1. Mo(110), with half a layer of O in threefold hollows (2×1), C atom (bonded to 2 H and C, and to 2 Mo of the surface) of intact adsorbed C2H4, coverage 0.89 per nm²: r2SCAN on r2SCAN+rVV10 geometries (remark: a bond of the surface opens) Bader charge of C (ground state) -0.38 e, Bader charge of C (with the core hole, counting its charge) -1.23 e, adsorbate's gain of Bader electrons with the core hole (which overstates the charge transfer) 0.71
2. isolated neutral In–Te atom pair, putative electronic ground state: scalar-relativistic r2SCAN highest occupied orbital energy (0.35 Å apart) -6.28 eV, highest occupied orbital energy (0.4 Å apart) -6.40 eV, highest occupied orbital energy (0.45 Å apart) -5.92 eV, highest occupied orbital energy (0.5 Å apart) -4.08 eV, highest occupied orbital energy (0.6 Å apart) -4.37 eV, highest occupied orbital energy (0.7 Å apart) -3.06 eV
3. polar orthorhombic (Pca21) ZrO$_{2}$ with Y on 12.5% of the cation sites and Mo on 6.25% of the cation sites, relaxed lattice parameters and positions (zero stress), one Zr$_{26}$Y$_{4}$Mo$_{2}$O$_{64}$ SQS, no configurational averaging: HSE (remark: not checked against measurements) calculated band gap (counting any defect levels) 3.40 eV
4. gas-phase dissociative electron attachment e⁻ + ZnEt(NH2) → Zn(NH2) + C2H5⁻: ωB97M-V//ωB97X-D3(BJ) (remark: not checked against measurements) thermochemical threshold energy at 0 K 3.24 eV
5. NH$_{3}$ on Cl/Rh(111) at an Cl precoverage of 7.0 atoms/nm², 1.01 nm² of surface per periodic cell: RPBE//rev-vdW-DF2 (remark: the same calculation in rev-vdW-DF2 missed its lab check on clean surfaces) adsorption energy (negative if bound) -0.52 eV, change in adsorption energy from the clean surface (positive if weaker) 0.06 eV
6. AlCl2F adsorbed on the Al/Co termination of CoAl(110): rev-vdW-DF2 (remark: this method missed its lab check; some starts fell apart, so it may be short-lived) adsorption energy (negative if bound) -2.04 eV, formation energy (against Al(s), HCl(g), HF(g) and H2(g)) -5.28 eV
7. wurtzite zinc monoxide, N–N complex (NO–NO), charge +1, spin 1/2, about C1 symmetry, nucleus: Zn with 3 O at 1.95 to 2.00 Å and 1 Zn at 2.57 Å, 5.25 Å from the atom with the most spin: PBEsol on HSE06 geometries (remark: this charge is never the stable one; the isotropic part lacks core polarization) isotropic ⁶⁷Zn hyperfine coupling a 36.4 MHz, axial ⁶⁷Zn hyperfine coupling b (A∥ = a + 2b) 0.56 MHz
8. copper dialuminide (CuAl$_{2}$) (space group I4/mcm), unsupported 0.71-nm-thick nanosheet with (110) faces, made, 7 atomic planes, Al termination top and bottom, bulk-truncated d$_{12}$(Al–Cu) = 0.77 Å, 300 K, I ∥ [001]: RPBE on rescaled r2SCAN geometries (remark: not checked against measurements) ballistic conductance per width (Fermi level shifted by -0.2 eV) 9.04 G₀/nm, ballistic conductance per width (Fermi level shifted by -0.1 eV) 8.95 G₀/nm, ballistic conductance per width (Fermi level shifted by +0.1 eV) 8.63 G₀/nm, ballistic conductance per width (Fermi level shifted by +0.2 eV) 8.63 G₀/nm
9. amorphous SiO$_{2}$ surface with an OH density of 4.1 nm⁻², tricarbonyl(trimethylenemethane)ruthenium adsorbed on a full inhibitor layer of butyl(dimethylamino)dimethylsilane (bound by SiMe2(nBu)(NMe2) + H* → SiC6H15* + C2H7N; 2.1 per nm²), 1.45 nm² supercell, gas pressure 10 Pa: transition-state theory on r2SCAN+rVV10 (remark: not checked against measurements; one patch of a glass that a learned potential made; the slab has a lower form; with estimated vibrations) log10 of the equilibrium fractional coverage by the intact molecule, ignoring reactions (250 °C) -10.4
10. GeSi (space group F$\bar{4}$3m), primary Ge recoil, struck atom bonded to 4 Si, 18.8 eV transferred, single event, 144 atoms per cell, 0 K, initial momentum along [0.17 -1 0.01], 48° off the direction to a bonded atom, Si lying 4.3 Å downrange at a lateral offset of 1.6 Å: r2SCAN molecular dynamics distance of the struck atom from its site (at 58.5 fs) 3.20 Å, distance of the struck atom from its site (at 89.19 fs) 3.87 Å, distance of the struck atom from its site (at 132.49 fs) 3.86 Å, distance of the struck atom from its site (at 196.61 fs) 3.99 Å, distance of the struck atom from its site (at 299.43 fs) 5.17 Å, distance of the struck atom from its site (at 445.98 fs) 5.43 Å
11. adsorbate-free monoclinic ZrO$_{2}$($\bar{1}$11) surface, ordered monolayer of the sulfonic acid C18H38O3S (R-SO3H → RSO3* + H*, R = octadecyl, H* on a surface anion), 2-molecule cell, 4.51 molecules/nm²: BEEF-vdW on rev-vdW-DF2 geometries (remark: this kind of calculation missed its lab check; such changes were mostly too negative) change in work function on coating (the step in the vacuum level, with no band bending) -0.27 eV
12. amorphous WO$_{3}$, OH coverage 4.1 nm⁻² (native WOx model), reaction O-H* + HfCl4 → O-HfCl3* + HCl at a full inhibitor layer of bis(dimethylamino)dimethylsilane (bound by SiMe2(NMe2)2 + 2 H* → SiC4H13N* + C2H7N; 2.0 per nm²), less one molecule per cell,, 1.46 nm² supercell, gas pressure 10 Pa: transition-state theory on r2SCAN+rVV10 (remark: not checked against measurements; an unconfirmed saddle; one patch of a glass that a learned potential made; with estimated vibrations) Arrhenius activation energy of the reaction from the adsorbed state (250 °C) 0.61 eV, log10 of the prefactor of the reaction from the adsorbed state in s⁻¹ (250 °C) 13.1, log10 of the rate constant of the reaction from the adsorbed state in s⁻¹ (250 °C) 7.3, log10 of the reverse rate constant in s⁻¹ (250 °C) 6.6, log10 of the reaction probability per collision (250 °C) 0.0
13. the gas-phase ion-pair formation e⁻ + MoOCl2 → MoCl2⁺ + O⁻ + e⁻: B2GP-PLYP-D3(BJ)//ωB97X-D3(BJ) (remark: not checked against measurements) thermochemical threshold energy at 0 K 14.07 eV
14. Σ = 17 symmetrical [1$\bar{1}$0] tilt boundary on the (334) plane in f.c.c. silver: RPBE (remark: the same calculation in r2SCAN missed its lab check; a lower structure may exist; may depend on the cell's size) grain boundary energy 0.268 J/m²
15. monoclinic gallium sesquioxide, Mn substitutional on Ga (MnGa), charge +1, spin 3/2, on the Ga site with 6 O at a mean 2.00 Å, about Cs symmetry, nucleus: Mn with 6 O at 1.87 to 1.97 Å, part of the defect and with the most spin: PBEsol on HSE06 geometries net spin on the atom (in its Voronoi cell) 2.717 electrons
16. gas-phase reaction Ru(C2H5)Cp(CO)2 → Ru(C2H5)(CO)2 + Cp: RPBE//PBE0-D3(BJ) (remark: not checked against measurements) reaction enthalpy at 298 K 300.8 kJ/mol